Computed values

Crystal	System	Functional	Remark	Result
substitutional Hf at the Si site 0.4 Å below the Sc-terminated ScSi(010) surface	c < a < b setting	BEEF-vdW on rescaled rev-vdW-DF2 geometries	the same calculation in rev-vdW-DF2 missed its lab check on pure metals; run without spin, though it may be magnetic; reference state: run without spin, though it may be magnetic	ΔE_seg (this site minus the equivalent site at 5.4 Å depth) -0.50 eV
Sc_Al in NiAl(100) (Al termination, depth 2.9 Å)	-	BEEF-vdW on rescaled rev-vdW-DF2 geometries	the same calculation in rev-vdW-DF2 missed its lab check on pure metals	ΔE_seg (this site minus the equivalent site at 5.7 Å depth) -0.23 eV